Calculated properties

Within DFT-r2SCAN, Mg₈Ni₂Pt [C2/m, No. 12] is found to have a number of electrons in occupied 3d states per Ni atom of 9.2, an occupied Ni 3d band centre relative to EF of -1.47 eV, a number of electrons in occupied 5d states per Pt atom of 9.5 and an occupied Pt 5d band centre relative to EF of -3.39 eV.
LaAg₄In₈ [I4/mmm, No. 139] was studied in DFT-r2SCAN, where its mean atomic volume equals 22.8 Å³ per atom.